First-principles data

crystal & space group & system & functional & remark & result & observed \\
\hline
NaCl & - & - & GLLB-SC & - & theoretical bandgap 9.54 eV & band gap 8.9 eV \\
MoWS3Te & P3m1 & +1% (0001) biaxial strain & PBE+D3(BJ) & - & direction-averaged hole mass mh (harmonic mean) 0.780 m_e; elastic strain energy 2.782 meV atom⁻¹; mean in-plane stress (negative in compression) 2.475 GPa & - \\
Zn4CdS5 & I-4m2 & - & r2SCAN meta-GGA & doubtful: it includes the strain energy of another functional's geometry & ΔEf -0.93 eV per atom & - \\
InScN2 & P3m1 & - & GGA-PBEsol & without LO-TO splitting & highest-frequency Γ mode without LO–TO splitting 560 cm^-1 & - \\
TiAgCo2 & P-6m2 & - & optB88-vdW & - & average DOS within approximately ±0.2 eV of the Fermi level 0.859 states/eV per atom; ⟨vF⟩ 3.132 10⁵ m/s; electron spin polarization in an energy window around EF -5.79 %; highest spin moment of any atom 0.537 μ_B & - \\
ZnMgO2 & R-3m & - & SevenNet-l3i5 (machine-learned potential) & - & G_Hill 66.02 GPa; VRH Young's modulus 174.3 GPa; relative total energy (Cm phase taken as zero) 36.39 meV atom⁻¹; Poisson's ratio (Voigt–Reuss–Hill average) 0.320; vL (polycrystal) 6.998 km/s; polycrystalline shear wave velocity 3.601 km/s & - \\
NbTaNa2O6 & P4/mmm & - & PW91 & doubtful & direction-averaged hole mass mh (harmonic mean) 1.672 m_e & - \\
NbTaLi2O6 & Fm-3m & - & WC & - & theoretical smallest direct gap 1.850 eV & - \\